Computed values

a free-standing (110) film of 6 cation layers cut from tetragonal (P42/nmc) ZrO2, indexed on a 3.6 × 3.6 × 5.2 Å cell, at -3% biaxial strain, bare; one-shot HSE06 on r2SCAN+rVV10 orbitals and geometries (remark: not checked against measurements); bulk energy difference ΔE (equally strained parent crystal minus unstrained monoclinic P21/c) 175.7 meV per cation
freestanding Hf0.5Zr0.5O2 membrane with (011) faces and 8 cation layers, derived from the polar oIII polymorph (Pca2_1), polar axis c, Hf and Zr in alternate planes, at +1.5% biaxial strain, bare, faces named by its polarization as cut; HSE06 on r2SCAN+rVV10 geometries (remark: not checked against measurements); bulk energy difference ΔE (equally strained parent crystal minus unstrained monoclinic P21/c) 83.2 meV per cation
free-standing (111) slab of cubic (Fm-3m) HfO2 with 5 cation layers, at +1.5% biaxial strain, bare, held to its symmetry; PBEsol on r2SCAN+rVV10 geometries (remark: not checked against measurements); bulk energy difference ΔE (equally strained parent crystal minus unstrained monoclinic P21/c) 217.3 meV per cation